Calculations on Mn incorporated on the Ga sublattice in Ga1 In1 O4 Zn1 (space group P2/m) (Ga and Zn ordered in rows, charge +1, spin 3/2, about Cs symmetry, nucleus: Ga with 4 O at 1.88 to 1.90 Å, 3.15 Å from the atom with the most spin) with r2SCAN on HSE06 geometries yield a ⁶⁹Ga quadrupole coupling constant of -8.60 MHz and a N↑ − N↓ in the atom's Voronoi cell of 0.005 electrons. Calculations on tricarbonyl(trimethylenemethane)ruthenium adsorbed on a full inhibitor layer of acetylacetone (enol) (bound by Hacac → C5H7O2* + ½ H2; 2.4 per nm²), less one molecule per cell, on clean Pt(111) (1.67 nm² cell, gas at 10 Pa) with transition-state theory on r2SCAN+rVV10 (remark: not checked against measurements; with estimated vibrations) yield a common logarithm of the fraction of sites occupied by the intact molecule at equilibrium at 250 °C, disregarding reactions of 0.0.